Simulation summary

When Li4Ni3Ti3Sb2O16 (C2/m) is calculated with r2SCAN+U, the bulk elastic modulus is 123 GPa.
We ran r2SCAN on tetragonal ThBC (P4$_{1}$22, tetragonal) and found that its bulk elastic modulus is 134 GPa.
We ran r2SCAN+rVV10 on trigonal BiSc$_{3}$Te$_{2}$ (P$\bar{3}$m1, trigonal) and found that its bulk elastic modulus is 68 GPa.
In experiments on AgGaSe2 (I-42d), the bulk modulus is 54.8 GPa (chalcopyrite). We ran r2SCAN on chalcopyrite AgGaSe2 (I-42d) and found that its bulk elastic modulus is 57 GPa.